TASK on r2SCAN geometries gives InAs (space group F-43m) doped with N to 1.1×10²¹ cm⁻³ (6.25% substitution of As) (neutral dopant repeated periodically, cell clamped at the dopant-free r2SCAN+rVV10 lattice, SO coupling ignored) (remark: not checked against measurements) a ΔE of the lowest split CBM level (doped minus undoped) of -0.568 eV, a fraction of conduction-band-edge spectral weight in the lowest of the split levels of 83 %, a ΔEC on doping, 2nd-lowest sublevel of the split edge of 1.879 eV and a spectral weight of the second-lowest level of the split conduction band edge of 14 %. HSE06 on r2SCAN geometries predicts that Pmc21 MgZnO2 doped with 1.3×10^21 cm^-3 Ta on Mg sites (6.25% substitution) (ordered alloy, periodic array of neutral dopants, at the undoped r2SCAN lattice, site symmetry 1, no spin-orbit coupling) (remark: not checked against measurements; another form is close in energy, and other methods may prefer it) has a ΔE of the lowest split CBM level (doped minus undoped) of -1.428 eV, a fraction of conduction-band-edge spectral weight in the lowest of the split levels of 35 %, a ΔEC on doping, 2nd-lowest sublevel of the split edge of 0.309 eV and a spectral weight of the second-lowest level of the split conduction band edge of 59 %. TASK on r2SCAN geometries predicts that MgZnO2 (Pmc21) with Zr on 12.5% of the Zn sites (2.6×10²¹ cm⁻³) (ordered alloy, periodic array of neutral dopants, at the undoped r2SCAN lattice, no spin-orbit coupling) (remark: not checked against measurements; the host is distorted throughout the cell; the conduction band edge is ill-defined) has a ΔE of the lowest split CBM level (doped minus undoped) of -2.210 eV, a fraction of conduction-band-edge spectral weight in the lowest of the split levels of 25 %, a ΔEC on doping, 2nd-lowest sublevel of the split edge of 1.156 eV, a spectral weight of the second-lowest level of the split conduction band edge of 48 %, a ΔE on doping (3rd-lowest sublevel of the split CB edge) of 2.163 eV and a spectral weight of the third-lowest level of the split bottom of the conduction band of 8 %. HSE06 on r2SCAN geometries gives cubic BN (F-43m) with C on 3.12% of the B sites (2.7×10²¹ cm⁻³) (periodic array of neutral dopants, at the undoped r2SCAN lattice, site symmetry 3m, no spin-orbit coupling) (remark: not checked against measurements) an energy change from undoped to doped crystal for the lowest majority-spin sublevel of the conduction band minimum of -2.560 eV, a percentage spectral weight in the lowest-lying majority-spin level of the split conduction band bottom of 8 %, a doping-induced conduction band edge shift ΔEc for the second split level from the bottom (majority spin) of 0.033 eV, a spectral weight of the second-lowest CBM-derived level (majority spin) of 66 %, a doping-induced energy shift of the 3rd-lowest sublevel of the split conduction band edge, majority spin of 0.461 eV and a majority-spin spectral weight of the third-lowest level of the split bottom of the conduction band of 24 %. TASK on r2SCAN geometries predicts that bulk GaN (P63mc) in which tin occupies 6.25% of the nitrogen positions (impurity density 2.7×10²¹ cm⁻³) (regularly spaced neutral dopants, constrained to the pristine r2SCAN cell, no SO coupling) (remark: not checked against measurements) has an energy change from undoped to doped crystal for the lowest majority-spin sublevel of the conduction band minimum of -0.165 eV, a percentage spectral weight in the lowest-lying majority-spin level of the split conduction band bottom of 73 %, a doping-induced conduction band edge shift ΔEc for the second split level from the bottom (majority spin) of 1.613 eV and a spectral weight of the second-lowest CBM-derived level (majority spin) of 8 %. LAK on r2SCAN geometries predicts that crystalline germanium (Fd-3m) with 3.4×10²⁰ cm⁻³ of sulfur impurities occupying 0.781% of the lattice sites (periodic arrangement of neutral dopant atoms, undoped bulk r2SCAN cell dimensions, without spin-orbit coupling, E_CBM evaluated at L) (remark: not checked against measurements; its carriers are neither clearly free nor bound) has a ΔE of the lowest split CBM level (doped minus undoped) of -0.652 eV, a fraction of conduction-band-edge spectral weight in the lowest of the split levels of 8 %, a ΔEC on doping, 2nd-lowest sublevel of the split edge of -0.020 eV, a spectral weight of the second-lowest level of the split conduction band edge of 81 %, a ΔE on doping (3rd-lowest sublevel of the split CB edge) of 0.211 eV and a spectral weight of the third-lowest level of the split bottom of the conduction band of 8 %. TASK on r2SCAN+rVV10 geometries predicts that MoTe2 (2H polytype, P63/mmc) containing 5.4×10²⁰ Ge atoms per cm³ on 2.08% of its Te lattice sites (layered bulk crystal, periodic neutral dopants, pristine r2SCAN+rVV10 cell, no SOC) (remark: not checked against measurements) has a ΔE of the lowest split CBM level (doped minus undoped) of -0.031 eV, a fraction of conduction-band-edge spectral weight in the lowest of the split levels of 69 %, a ΔEC on doping, 2nd-lowest sublevel of the split edge of 0.033 eV and a spectral weight of the second-lowest level of the split conduction band edge of 17 %. LAK on r2SCAN geometries predicts that GaSb (space group F-43m) doped with Se to 1.1×10²¹ cm⁻³ (6.25% substitution of Sb) (neutral dopant repeated periodically, cell clamped at the dopant-free r2SCAN+rVV10 lattice, SO coupling ignored) (remark: not checked against measurements) has a ΔE of the lowest split CBM level (doped minus undoped) of -0.392 eV, a fraction of conduction-band-edge spectral weight in the lowest of the split levels of 83 %, a ΔEC on doping, 2nd-lowest sublevel of the split edge of 0.670 eV and a spectral weight of the second-lowest level of the split conduction band edge of 11 %. TASK on r2SCAN geometries gives AlP:Te (F-43m, N_Te = 7.6×10²⁰ cm⁻³, 3.12% of P sites) (regularly spaced neutral dopants, constrained to the pristine r2SCAN cell, no SO coupling) (remark: not checked against measurements) a ΔE of the lowest split CBM level (doped minus undoped) of -0.273 eV, a fraction of conduction-band-edge spectral weight in the lowest of the split levels of 33 %, a ΔEC on doping, 2nd-lowest sublevel of the split edge of -0.006 eV and a spectral weight of the second-lowest level of the split conduction band edge of 66 %. DFT (r2SCAN) predicts that SiGe (space group F-43m) doped with Se to 1.5×10²¹ cm⁻³ (6.25% substitution of Si) (periodically doped ordered alloy, neutral dopants in the -43m-symmetric configuration, cell held at the pristine r2SCAN size and shape, no spin-orbit interaction) (remark: not checked against measurements; its carriers are neither clearly free nor bound; the conduction band edge is ill-defined) has a ΔE of the lowest split CBM level (doped minus undoped) of -0.343 eV, a fraction of conduction-band-edge spectral weight in the lowest of the split levels of 57 %, a ΔEC on doping, 2nd-lowest sublevel of the split edge of 0.188 eV and a spectral weight of the second-lowest level of the split conduction band edge of 38 %. LAK on r2SCAN geometries gives CdTe (F-43m) with In on 3.12% of the Cd sites (4.5×10²⁰ cm⁻³) (periodic array of neutral dopants, at the undoped r2SCAN+rVV10 lattice, no spin-orbit coupling) (remark: not checked against measurements; its carriers are neither clearly free nor bound; the conduction band edge is ill-defined) an energy change from undoped to doped crystal for the lowest majority-spin sublevel of the conduction band minimum of -0.238 eV, a percentage spectral weight in the lowest-lying majority-spin level of the split conduction band bottom of 71 %, a doping-induced conduction band edge shift ΔEc for the second split level from the bottom (majority spin) of 0.349 eV and a spectral weight of the second-lowest CBM-derived level (majority spin) of 28 %. TASK on r2SCAN geometries predicts that diamond (space group Fd-3m) doped with 1.56 at.% substitutional germanium on carbon sites (2.8×10²¹ atoms/cm³) (regularly spaced neutral dopants, constrained to the pristine r2SCAN cell, no SO coupling) (remark: not checked against measurements) has a ΔE of the lowest split CBM level (doped minus undoped) of -0.049 eV, a fraction of conduction-band-edge spectral weight in the lowest of the split levels of 53 %, a ΔEC on doping, 2nd-lowest sublevel of the split edge of 0.044 eV and a spectral weight of the second-lowest level of the split conduction band edge of 42 %. TASK on r2SCAN geometries predicts that SiGe (space group F-43m) doped with V to 1.5×10²¹ cm⁻³ (6.25% substitution of Ge) (ordered alloy supercell, periodic charge-neutral doping, pristine r2SCAN lattice constants, SOC not included) (remark: not checked against measurements; the conduction band edge is ill-defined) has an energy change from undoped to doped crystal for the lowest majority-spin sublevel of the conduction band minimum of -1.778 eV, a percentage spectral weight in the lowest-lying majority-spin level of the split conduction band bottom of 8 %, a doping-induced conduction band edge shift ΔEc for the second split level from the bottom (majority spin) of 0.009 eV, a spectral weight of the second-lowest CBM-derived level (majority spin) of 23 %, a doping-induced energy shift of the 3rd-lowest sublevel of the split conduction band edge, majority spin of 0.411 eV and a majority-spin spectral weight of the third-lowest level of the split bottom of the conduction band of 60 %. HSE06 on r2SCAN+rVV10 geometries predicts that 2H-MoS2 (P63/mmc) with Cl on 2.08% of the S sites (7.7×10²⁰ cm⁻³) (bulk layered crystal, periodic array of neutral dopants, at the undoped r2SCAN+rVV10 lattice, site symmetry m, no spin-orbit coupling) (remark: not checked against measurements; another form is close in energy, and other methods may prefer it) has an energy change from undoped to doped crystal for the lowest majority-spin sublevel of the conduction band minimum of -0.029 eV, a percentage spectral weight in the lowest-lying majority-spin level of the split conduction band bottom of 79 %, a doping-induced conduction band edge shift ΔEc for the second split level from the bottom (majority spin) of 0.253 eV and a spectral weight of the second-lowest CBM-derived level (majority spin) of 9 %. DFT (r2SCAN) predicts that R3m-phase InGaZnO4 doped on the Zn site at Pb/(Pb + Zn) = 25 at.% (3.1×10²¹ Pb atoms/cm³) (Ga and Zn ordered into separate layers, periodic C1h impurity centers in the neutral charge state, lattice vectors from r2SCAN before doping, SOC off) (remark: not checked against measurements; the host is distorted throughout the cell; the conduction band edge is ill-defined) has a ΔE of the lowest split CBM level (doped minus undoped) of -1.291 eV, a fraction of conduction-band-edge spectral weight in the lowest of the split levels of 54 %, a ΔEC on doping, 2nd-lowest sublevel of the split edge of 1.034 eV and a spectral weight of the second-lowest level of the split conduction band edge of 43 %. TASK on r2SCAN+rVV10 geometries predicts that 2H-MoTe2 (P63/mmc) with V on 12.5% of the Mo sites (1.6×10²¹ cm⁻³) (bulk layered crystal, periodic array of neutral dopants, at the undoped r2SCAN+rVV10 lattice, no spin-orbit coupling) (remark: not checked against measurements; its carriers are neither clearly free nor bound) has a shift due to doping of the lowest-lying minority-spin state of the split conduction band minimum (CBM) of 0.093 eV, a spectral weight of the lowest level of the split conduction band edge (minority spin) of 78 %, a shift of the second-lowest minority-spin CBM-derived level upon doping of 0.370 eV and a share of the conduction-band-edge spectral weight in its second-lowest split component (minority spin) of 7 %.